Sc2TcAu (Fm-3m) by r²SCAN -> magnetization M 0.00 Bohr magnetons per atom
3C-SiC (F-43m), (110) facet by r2SCAN+rVV10 -> ionization potential 5.70 eV; vs observed: SiC (cubic, F-43m): ionisation energy = 7 eV (photoemission threshold)
Bi2TlSbTe2I6 (C2), (011) facet by r2SCAN+rVV10 -> surface energy σ 0.22 J m-2
Na3Se4 (C2) by vdW-DF-cx -> mean atomic volume 27.0 Å³/atom